DFT results

Compound  Case  Method  Remark  Result
amorphous In-Ga-Zn oxide (In:Ga:Zn = 10:1:1)  O atom (bonded to 2 In and 1 Ga; 2.41 Å from the defect) at interstitial H (charge +1; as a hydroxyl; nearest metals In at 2.6 Å, In at 2.7 Å, In at 2.7 Å, Ga at 2.9 Å and In at 3.0 Å)  r2SCAN  such values missed their lab check; a learned potential made the glass; the sign means little, as η is near 1  NQCC C_Q for ¹⁷O 3.90 MHz; quadrupolar asymmetry parameter ηQ 0.94
cubic ZnSe  Zn-site As  r2SCAN with HSE06 band edges  a charge may not be stable; the host's gap may be too narrow  (+2/+1) charge transition level above the VBM 0.08 eV; (+2/+1) charge transition level below the CBM 2.34 eV